Measurements on Nd2O3 (A-type, P-3m1) find a formation enthalpy of -1809 kJ/mol, or -3.7498 eV/atom (298 K). r²SCAN predicts that Nd2O3 in R-3c has a ΔHf of -3.57 eV/atom.